DFT results

r²SCAN+rVV10 gives CaLa5S8 in I-4 a volumetric mass density of 5.01 g/cm^3, an E_hull (compound itself excluded from the hull) of 12 meV per atom, a cohesive energy of 5.94 eV per atom and a total density of states (TDOS) at E_F of 0.52 per eV per atom.

r2SCAN meta-GGA predicts that HgRh2S4 in Fd-3m, no. 227 has a volumetric mass density of 6.67 g/cm^3, an E_hull (compound itself excluded from the hull) of -26 meV per atom and a cohesive energy of 3.85 eV per atom.

DFT-LDA predicts that Ag2BaGe2 in I4/mmm, no. 139 has a volumetric mass density of 7.74 g/cm^3, an E_hull (compound itself excluded from the hull) of -19 meV per atom and a total density of states (TDOS) at E_F of 0.34 per eV per atom.

r2SCAN meta-GGA gives CuNb36O96Sr5 in P1, no. 1 a volumetric mass density of 4.97 g/cm^3, an E_hull (compound itself excluded from the hull) of 20 meV per atom and a cohesive energy of 6.67 eV per atom.

r2SCAN meta-GGA gives C16MgTa8Zr7 in P-1, no. 2 a volumetric mass density of 10.03 g/cm^3, an E_hull (compound itself excluded from the hull) of 15 meV per atom, a cohesive energy of 7.91 eV per atom and a total density of states (TDOS) at E_F of 0.22 per eV per atom.

r2SCAN meta-GGA predicts that Al3As4In in P-43m, no. 215 has a volumetric mass density of 4.26 g/cm^3, an E_hull (compound itself excluded from the hull) of 11 meV per atom and a cohesive energy of 3.64 eV per atom.

r2SCAN meta-GGA predicts that AsNb7O32Si8 in Fmm2, no. 42 has a volumetric mass density of 4.73 g/cm^3, an E_hull (compound itself excluded from the hull) of 174 meV per atom and a cohesive energy of 6.38 eV per atom.

r2SCAN meta-GGA gives Cu10Hg3Zn2Sn5S20 in C2 a volumetric mass density of 5.22 g/cm^3, an E_hull (compound itself excluded from the hull) of 8 meV per atom and a cohesive energy of 3.43 eV per atom.

r²SCAN+rVV10 gives NY2 in R-3m, no. 166 a volumetric mass density of 5.07 g/cm^3, an E_hull (compound itself excluded from the hull) of 81 meV per atom, a cohesive energy of 5.77 eV per atom and a total density of states (TDOS) at E_F of 0.34 per eV per atom.

r2SCAN meta-GGA gives AgLa2Ni2 in Cmmm, no. 65 a volumetric mass density of 7.61 g/cm^3, an E_hull (compound itself excluded from the hull) of -12 meV per atom, a cohesive energy of 4.30 eV per atom and a total density of states (TDOS) at E_F of 0.80 per eV per atom.

r²SCAN+U predicts that BaNi4O8 in R-3m, no. 166 has a volumetric mass density of 4.68 g/cm^3 and an E_hull (compound itself excluded from the hull) of 48 meV per atom.

vdW-DF3-opt2 gives AsInS in Pnma, no. 62 a volumetric mass density of 4.99 g/cm^3 and an E_hull (compound itself excluded from the hull) of 38 meV per atom.

r²SCAN+rVV10 gives KSO2Br in Pmmn a volumetric mass density of 2.79 g/cm^3, an E_hull (compound itself excluded from the hull) of 50 meV per atom and a cohesive energy of 3.70 eV per atom.

r2SCAN meta-GGA predicts that Ra8HfTi7O24 in I4mm has a volumetric mass density of 8.04 g/cm^3, an E_hull (compound itself excluded from the hull) of 9 meV per atom and a cohesive energy of 6.29 eV per atom.

r2SCAN meta-GGA gives Ga4S4Sn in Pa-3, no. 205 a volumetric mass density of 4.30 g/cm^3, an E_hull (compound itself excluded from the hull) of 4 meV per atom and a cohesive energy of 3.62 eV per atom.

r2SCAN meta-GGA gives InIr4Sc3 in R-3m, no. 166 a volumetric mass density of 12.79 g/cm^3, an E_hull (compound itself excluded from the hull) of 0 meV per atom, a cohesive energy of 6.30 eV per atom and a total density of states (TDOS) at E_F of 0.03 per eV per atom.

r2SCAN meta-GGA gives NiSi3Ti3 in C2/m, no. 12 a volumetric mass density of 4.81 g/cm^3, an E_hull (compound itself excluded from the hull) of 28 meV per atom, a cohesive energy of 5.47 eV per atom and a total density of states (TDOS) at E_F of 0.58 per eV per atom.

r2SCAN meta-GGA gives As24N8NbSn16Zn15 in P1, no. 1 a volumetric mass density of 5.80 g/cm^3, an E_hull (compound itself excluded from the hull) of 149 meV per atom, a cohesive energy of 3.05 eV per atom and a total density of states (TDOS) at E_F of 0.07 per eV per atom.

r²SCAN+rVV10 predicts that L12 Pt3Sn has a volumetric mass density of 18.14 g/cm^3, a cohesive energy of 5.87 eV per atom and a total density of states (TDOS) at E_F of 0.301 per eV per atom.

r2SCAN meta-GGA predicts that Ca2GaGeN in P21/m, no. 11 has a volumetric mass density of 3.63 g/cm^3, an E_hull (compound itself excluded from the hull) of 159 meV per atom, a cohesive energy of 3.83 eV per atom and a total density of states (TDOS) at E_F of 0.28 per eV per atom.

r2SCAN meta-GGA predicts that MgNi7S16 in R-3 has a volumetric mass density of 4.14 g/cm^3, an E_hull (compound itself excluded from the hull) of 12 meV per atom and a cohesive energy of 3.90 eV per atom.

r2SCAN meta-GGA gives chalcopyrite CuInS2 in I-42d (no spin) a volumetric mass density of 4.76 g/cm^3 and a cohesive energy of 3.68 eV per atom. In the lab, CuInS2 (chalcopyrite, I-42d) shows a density of 4.75 g/cm³.

r2SCAN meta-GGA predicts that Co4InGe6 in I-42m has a volumetric mass density of 7.97 g/cm^3, an E_hull (compound itself excluded from the hull) of 56 meV per atom, a cohesive energy of 4.07 eV per atom and a total density of states (TDOS) at E_F of 0.46 per eV per atom.

r2SCAN meta-GGA predicts that Fe2CoAl8 in C2/m has a volumetric mass density of 4.08 g/cm^3, an E_hull (compound itself excluded from the hull) of 102 meV per atom, a cohesive energy of 4.08 eV per atom and a total density of states (TDOS) at E_F of 0.33 per eV per atom.

r2SCAN meta-GGA gives In2SbSe in P4/mmm a volumetric mass density of 6.74 g/cm^3, an E_hull (compound itself excluded from the hull) of 109 meV per atom, a cohesive energy of 2.82 eV per atom and a total density of states (TDOS) at E_F of 0.30 per eV per atom.

r²SCAN+rVV10 predicts that CaHgO2 in R-3m, no. 166 has a volumetric mass density of 6.68 g/cm^3, an E_hull (compound itself excluded from the hull) of -90 meV per atom and a cohesive energy of 4.12 eV per atom.

r2SCAN meta-GGA predicts that Al2Ca5Sb6 in Pbam, no. 55 has a volumetric mass density of 4.30 g/cm^3, an E_hull (compound itself excluded from the hull) of -17 meV per atom and a cohesive energy of 3.48 eV per atom. Measurements on it find a density of 4.26 g/cm³ (Ca5Ga2As6 type, single crystal, directly measured density, not X-ray).

r²SCAN+rVV10 gives Ag5Cl5Hg4P8 in C2/m, no. 12 a volumetric mass density of 6.11 g/cm^3, an E_hull (compound itself excluded from the hull) of -19 meV per atom and a cohesive energy of 2.83 eV per atom.

r²SCAN+U+rVV10 predicts that Cu2MgO8P2 in P1, no. 1 has a volumetric mass density of 4.06 g/cm^3 and an E_hull (compound itself excluded from the hull) of 0 meV per atom.

r²SCAN+rVV10 gives AgBa3Cu in C2/m, no. 12 a volumetric mass density of 4.71 g/cm^3, an E_hull (compound itself excluded from the hull) of 39 meV per atom, a cohesive energy of 2.85 eV per atom and a total density of states (TDOS) at E_F of 0.96 per eV per atom.

r²SCAN+rVV10 gives As2CaZn2 in P-3m1, no. 164 a volumetric mass density of 5.19 g/cm^3, an E_hull (compound itself excluded from the hull) of -95 meV per atom and a cohesive energy of 3.14 eV per atom. In the lab, it shows a density of 5.06 g/cm³ (CaAl2Si2 type, X-ray density, X-ray diffraction).

r2SCAN meta-GGA gives GaPt5Sc2 in Pbam, no. 55 a volumetric mass density of 14.89 g/cm^3, an E_hull (compound itself excluded from the hull) of 4 meV per atom, a cohesive energy of 6.01 eV per atom and a total density of states (TDOS) at E_F of 0.52 per eV per atom.